- Na2Ni2PtO6 (C2/m): r2SCAN+U principal EFG component V_zz at the Na site -1.11 ×10²¹ V/m², quadrupole asymmetry parameter for sodium 0.58, magnitude of the Na quadrupole coupling constant 2.78 MHz, max. NQR freq. (Na) 1.47 MHz, principal EFG component V_zz at the Ni site -5.17 ×10²¹ V/m², quadrupole asymmetry parameter for nickel 0.28
- Mg2AgAu (P4/mmm): DFT-r2SCAN NN Mg–Au separation 2.82 Å, NN Mg–Ag separation 2.87 Å